α-In2Se3-type monolayer of AlGaTe3 (Te-Al-Te-Ga-Te from the bottom), the polar form is the one with its fourfold metal below, in a form with one fourfold metal, as in the reversed form, but sheared, on its own relaxed lattice by r2SCAN+rVV10 (remark: not checked against measurements; the gap closes away from the polar form, so it's sensitive to the k-mesh; the polar form is unstable) => total energy minus that of the polar structure -245.75 meV per 5-atom cell
an α-In2Se3-type monolayer of AlGaSe3 (Se-Al-Se-Ga-Se from the bottom), the polar form is the one with its fourfold metal below, in a form with sixfold metals and the middle anion centred (AbCaB), on the polar form's lattice by r2SCAN+rVV10 (remark: not checked against measurements) => total energy minus that of the polar structure 224.32 meV per 5-atom cell
an α-In2Se3-type monolayer of Ga2S3, at +1% biaxial strain, in a form with both metals fourfold, on the polar form's lattice by r2SCAN+rVV10 (remark: not checked against measurements) => total energy minus that of the polar structure 72.98 meV per 5-atom cell
single quintuple layer of Ga2SSe2 in the α-In2Se3 type with S-Ga-Se-Ga-Se atomic sheets from the bottom, the polar form is the one with its fourfold metal below, in a form that is polar, but stacked as AbBaC, on its own relaxed lattice by DFT (LDA) (remark: not checked against measurements; the gap closes away from the polar form, so it's sensitive to the k-mesh) => total energy minus that of the polar structure 6.07 meV per 5-atom cell
monolayer AlGaSSe2 in the α-In2Se3 structure (bottom to top: Se-Al-S-Ga-Se), the polar form is the one with its fourfold metal below, in a form with one fourfold metal, as in the polar form, but sheared, on its own relaxed lattice by DFT-r2SCAN (remark: not checked against measurements; the polar form is unstable) => total energy minus that of the polar structure -9.75 meV per 5-atom cell
single quintuple layer of In2SSe2 in the α-In2Se3 type with S-In-Se-In-Se atomic sheets from the bottom, the polar form is the one with its fourfold metal below, in a form with sixfold metals and the middle anion centred (AbCaB), on the polar form's lattice by HSE06 on r2SCAN+rVV10 geometries (remark: not checked against measurements; rough at this method's coarser settings) => total energy minus that of the polar structure 131.92 meV per 5-atom cell
an α-In2Se3-type monolayer of AlInTe3 (Te-Al-Te-In-Te from the bottom), the polar form is the one with its fourfold metal below, in the reversed form with its fourfold metal above, on the polar form's lattice by HSE06 on r2SCAN+rVV10 geometries (remark: not checked against measurements) => total energy minus that of the polar structure 1.30 meV per 5-atom cell, step in the planar-averaged electrostatic potential, upper vacuum minus lower 1.222 V
monolayer AlInS2Se in the α-In2Se3 structure (bottom to top: S-Al-Se-In-S), the polar form is the one with its fourfold metal below, in a form with sixfold metals and the middle anion centred (AbCaB), on its own relaxed lattice by DFT-r2SCAN (remark: not checked against measurements) => total energy minus that of the polar structure 136.77 meV per 5-atom cell
single quintuple layer of In2SeTe2 in the α-In2Se3 type with Se-In-Te-In-Te atomic sheets from the bottom, the polar form is the one with its fourfold metal below, in the reversed form with its fourfold metal above, on the polar form's lattice by DFT-r2SCAN (remark: not checked against measurements) => total energy minus that of the polar structure 10.70 meV per 5-atom cell, step in the planar-averaged electrostatic potential, upper vacuum minus lower 1.350 V
monolayer GaInSe2Te in the α-In2Se3 structure (bottom to top: Se-Ga-Te-In-Se), the polar form is the one with its fourfold metal below, in a form with sixfold metals and the middle anion centred (AbCaB), on the polar form's lattice by r2SCAN+rVV10 (remark: not checked against measurements; rough, as the gap is nearly or fully closed; the gap closes away from the polar form, so it's sensitive to the k-mesh) => total energy minus that of the polar structure 282.20 meV per 5-atom cell
an α-In2Se3-type monolayer of Ga2S2Se (S-Ga-Se-Ga-S from the bottom), in a form with sixfold metals and the middle anion centred (AbCaB), on the polar form's lattice by DFT-PBEsol (remark: not checked against measurements) => total energy minus that of the polar structure 212.31 meV per 5-atom cell
Al2SeTe2 quintuple layer of α-In2Se3 type (Te-Al-Se-Al-Te from the top), in a form that is polar, but stacked as AbBaC, on the polar form's lattice by r2SCAN+rVV10 (remark: not checked against measurements) => total energy minus that of the polar structure 14.90 meV per 5-atom cell